Simulation summary

Compound, Space group, Case, measured, Theory, Result
monoclinic NiMg₄SiH₄, C2/m, -, -, DFT-r2SCAN, calculated band gap 0.09 eV
RhTi2Te4, P-3m1, -, -, r²SCAN+D4, net magnetic moment 0.08 μB/atom
α-cristobalite BeF₂, P4₁2₁2, -, BeF2 (phase not stated): formation enthalpy = -1026.8 kJ/mol (298 K), DFT-r2SCAN, formation energy -3.50 eV/atom
orthorhombic Ag₂GeTe₃, Cmc2₁, -, -, r²SCAN with spin-orbit coupling, Rashba coefficient of the conduction edge in r2SCAN 1.84 eV Å; share of the conduction edge's spins on one axis in r2SCAN 91 %; overall share of the conduction edge's spins on one axis in r2SCAN 91 %; valley splitting of the valence edge in r2SCAN 0.000 meV
monoclinic FeCuBaSe₃, C2/m, -, -, DFT-r2SCAN, density 5.46 g/cm³; energy above competing phases -25 meV/atom; cohesive energy 4.09 eV/atom
rock salt YTe(100) surface, -, -, -, DFT-PBE, work function 3.23 eV
hocartite (SnFeAg₂S₄), -, -, -, DFT-HSE06, calculated band gap 1.82 eV
triclinic MnAgF₄, P1̄, -, -, DFT-PBE, formation energy -1.95 eV/atom
monoclinic NbLi₂NaO₄, P2₁/m, -, -, DFT-r2SCAN, density 3.16 g/cm³; energy above competing phases 41 meV/atom; cohesive energy 5.28 eV/atom
Pb3(CO3)2F2, C2, -, -, r²SCAN+rVV10, exfoliation energy 30.3 meV/Å²
tetragonal Lu₂BaF₈, I4̄m2, -, -, DFT-PBE, formation energy -3.70 eV/atom
rhombohedral TaMn₄S₈, R3m, "double counting: fixed, kelvin: 600", -, "PBEsol+DMFT at 600 K with a fixed double counting, paramagnetic", paramagnet's gap by DMFT 0.0 eV; paramagnet's largest lasting local moment along one axis by DMFT 4.3 μB; largest instantaneous local moment along one axis by DMFT 4.37 μB